According to DFT-PBEsol, InAlAsSb in Pmm2 (+2.4% uniaxial strain along [001]) has a lowest ω$_{opt}$(Γ) (< 0 if imaginary) of 55.48 cm-1.
According to PET-OMAD-S+D3(BJ) (machine-learned potential), GaIn$_{2}$AsSb$_{2}$ in Imm2 has a lowest ω$_{opt}$(Γ) (< 0 if imaginary) of 36.28 cm-1.
According to PBE+D3(BJ), indium monotelluride (InTe) in R3m has a lowest ω$_{opt}$(Γ) (< 0 if imaginary) of 33.39 cm-1.
According to SevenNet-l3i5 (machine-learned potential), InGaAsN in I2$_{1}$2$_{1}$2$_{1}$ has a lowest ω$_{opt}$(Γ) (< 0 if imaginary) of 69.20 cm-1.
At the DFT-PBEsol level, Sn3Si5 in P-43m (+2.4% uniaxial strain along [111]) shows a lowest ω$_{opt}$(Γ) (< 0 if imaginary) of 63.55 cm-1.
According to DFT-PBE, TiGe$_{2}$O$_{6}$ in C222 (lattice fixed to that of TiSi$_{2}$O$_{6}$) has a lowest ω$_{opt}$(Γ) (< 0 if imaginary) of -169.4 cm-1 and an ε$_{∞}$ (isotropic average) of 3.002.
At the DFT (LDA) level, 4H-germanium carbide (under biaxial strain of +2% in the (0001) plane) shows a lowest ω$_{opt}$(Γ) (< 0 if imaginary) of 123.7 cm-1.
At the DFT-PBEsol level, ordered In$_{0.5}$Al$_{0.5}$P in P3m1 shows a lowest ω$_{opt}$(Γ) (< 0 if imaginary) of 71.84 cm-1 and an ε$_{∞}$ (isotropic average) of 9.364.
At the DFT-PBEsol level, In3Ag5Se4 in Cm shows a lowest ω$_{opt}$(Γ) (< 0 if imaginary) of -34.11 cm-1.
According to DFT-PBE, magnesium cadmium zinc selenide (Mg$_{3}$CdZn$_{2}$Se$_{6}$) in P3m1 (strained +1.12% in shear between [1$\bar{1}$00] and [0001]) has a lowest ω$_{opt}$(Γ) (< 0 if imaginary) of 25.71 cm-1.
According to DFT-PBEsol, strontium hydride (SrH$_{2}$) in Fm$\bar{3}$m has a lowest ω$_{opt}$(Γ) (< 0 if imaginary) of 627.3 cm-1.
According to DFT-r2SCAN, ordered Mg$_{0.5}$Zn$_{0.5}$O in P3m1 (under biaxial strain of -2% in the (10$\bar{1}$0) plane) has a lowest ω$_{opt}$(Γ) (< 0 if imaginary) of 81.70 cm-1, an ε$_{∞}$ (isotropic average) of 3.706 and a long-wavelength index of refraction (isotropic average) of 1.925.
At the DFT-PBE level, the Na-Sn compound NaSn$_{2}$ in Fmmm shows a lowest ω$_{opt}$(Γ) (< 0 if imaginary) of 29.19 cm-1.
According to PET-MAD-S 1.6 (machine-learned potential), ordered In$_{0.25}$Sc$_{0.75}$N in P$\bar{6}$m2 has a lowest ω$_{opt}$(Γ) (< 0 if imaginary) of 138.4 cm-1.
According to PET-OMAD-S (machine-learned potential), gallium tantalum carbide (GaTaC$_{2}$) in P6$_{3}$mc has a lowest ω$_{opt}$(Γ) (< 0 if imaginary) of 55.18 cm-1.
According to DFT-PBEsol, ordered Sc$_{0.25}$Al$_{0.75}$N in Cm has a lowest ω$_{opt}$(Γ) (< 0 if imaginary) of 193.5 cm-1, an ε$_{∞}$ (isotropic average) of 5.257 and a long-wavelength index of refraction (isotropic average) of 2.293.
At the PBE+D3(BJ) level, GeSSe in P3m1 shows a lowest ω$_{opt}$(Γ) (< 0 if imaginary) of 143.9 cm-1.
According to DFT (LDA), NaVSeS in P-6m2 has a lowest ω$_{opt}$(Γ) (< 0 if imaginary) of 53.28 cm-1.
According to DFT-PBEsol, Ca$_{2}$H$_{3}$NO$_{6}$ in P$\bar{6}$2m (remark: doubtful: two programs disagree under PBEsol) has a lowest ω$_{opt}$(Γ) (< 0 if imaginary) of 12.40 cm-1.
At the PET-OMat-S (machine-learned potential) level, ZrNbN2 in P4/mmm (-3% uniaxial strain along [110], other dimensions held) shows a lowest ω$_{opt}$(Γ) (< 0 if imaginary) of -81.65 cm-1.
At the PET-OMat-S+D3(BJ) (machine-learned potential) level, 1T-tin(IV) selenide (at 6 GPa) shows a lowest ω$_{opt}$(Γ) (< 0 if imaginary) of 155.6 cm-1.
According to PET-OMAD-S (machine-learned potential), TaW$_{5}$CN$_{5}$ in P3m1 has a lowest ω$_{opt}$(Γ) (< 0 if imaginary) of 36.74 cm-1.
At the AM05 level, a nanosheet of indium monoselenide (InSe) shows a lowest ω$_{opt}$(Γ) (< 0 if imaginary) of 36.10 cm-1.
According to DFT-PBEsol, ordered Ga$_{0.2}$Al$_{0.8}$P$_{0.8}$As$_{0.2}$ in R3m has a lowest ω$_{opt}$(Γ) (< 0 if imaginary) of 55.81 cm-1, an ε$_{∞}$ (isotropic average) of 8.998, a long-wavelength index of refraction (isotropic average) of 3.000 and a n$_{e}$ − n$_{o}$ of -0.009.